Simulation summary

HfO2, non-polar orthorhombic phase (Pbcn), Mo on 6.25% and compensating vacancies on 3.12% of cation sites, fully relaxed, single Hf29Mo2O64 SQS; r2SCAN+rVV10; average AIM (Bader) charge of Mo 2.89 e; average AIM (Bader) charge of Hf 2.73 e; average AIM (Bader) charge of O -1.33 e
random hcp Ru0.833Mo0.167 alloy; DFT-r2SCAN; mean Bader partial charge of Mo 0.72 e; mean Bader partial charge of Ru -0.14 e
random bcc Mo0.833Re0.167 alloy; DFT-r2SCAN; mean Bader partial charge of Mo 0.13 e; mean Bader partial charge of Re -0.67 e
polar o-HfO2 (Pca2_1) with a cation sublattice that is 12.5% Mo and 6.25% vacant, the vacancies compensating the Mo, fully relaxed, single Hf26Mo4O64 SQS; r2SCAN+rVV10; average AIM (Bader) charge of Mo 2.83 e; average AIM (Bader) charge of Hf 2.73 e; average AIM (Bader) charge of O -1.28 e